First-principles data

Pb3TeO4I2 (Amm2) by SevenNet-0 (machine-learned potential) (remark: without LO-TO splitting) => highest phonon wavenumber at q = 0 (without LO–TO splitting) 511 cm-1
Cd2Hg2ZnTe5 (I-4m2) by SevenNet-l3i5 (machine-learned potential) (remark: without LO-TO splitting) => highest phonon wavenumber at q = 0 (without LO–TO splitting) 164 cm-1
Ag7Al (I4/mmm) by PBEsol (remark: without LO-TO splitting) => highest phonon wavenumber at q = 0 (without LO–TO splitting) 207 cm-1
BaPtGa2 (R-3m) by PBEsol (remark: without LO-TO splitting) => highest phonon wavenumber at q = 0 (without LO–TO splitting) 187 cm-1
TaRh (P4/nmm) by SevenNet-0 (machine-learned potential) (remark: without LO-TO splitting) => highest phonon wavenumber at q = 0 (without LO–TO splitting) 215 cm-1
Na2Tl3Br5 (C2/m) by PBEsol (remark: without LO-TO splitting) => highest phonon wavenumber at q = 0 (without LO–TO splitting) 150 cm-1
Hf2AlN MAX phase (P63/mmc) by PBEsol (remark: without LO-TO splitting) => highest phonon wavenumber at q = 0 (without LO–TO splitting) 548 cm-1
CaLa2ZrO6 (P21/c) by PBEsol (remark: without LO-TO splitting) => highest phonon wavenumber at q = 0 (without LO–TO splitting) 651 cm-1
WRh8 (I4/mmm) by PBEsol (remark: without LO-TO splitting) => highest phonon wavenumber at q = 0 (without LO–TO splitting) 241 cm-1
LaNiRhSn2 (P4/nmm) by PET-OMat-S (machine-learned potential) (remark: without LO-TO splitting) => highest phonon wavenumber at q = 0 (without LO–TO splitting) 224 cm-1
Pd4Ni2Ge2Si (Amm2) by PBEsol (remark: without LO-TO splitting) => highest phonon wavenumber at q = 0 (without LO–TO splitting) 384 cm-1
Mg3Ir2Ag (P4/mmm) by PET-OMat-S (machine-learned potential) (remark: without LO-TO splitting) => highest phonon wavenumber at q = 0 (without LO–TO splitting) 347 cm-1
CoAu3Al6 (P3m1) by EAM (force field) (remark: without LO-TO splitting) => highest phonon wavenumber at q = 0 (without LO–TO splitting) 276 cm-1
LaGaSbBi (C2221) by PBEsol (remark: without LO-TO splitting) => highest phonon wavenumber at q = 0 (without LO–TO splitting) 207 cm-1
PdZrSb2 (P4/nmm) by PBEsol (remark: without LO-TO splitting) => highest phonon wavenumber at q = 0 (without LO–TO splitting) 186 cm-1
Hg2Zn3S4Se (Cm) by PET-MAD-S 1.6+D3(BJ) (machine-learned potential) (remark: without LO-TO splitting) => highest phonon wavenumber at q = 0 (without LO–TO splitting) 328 cm-1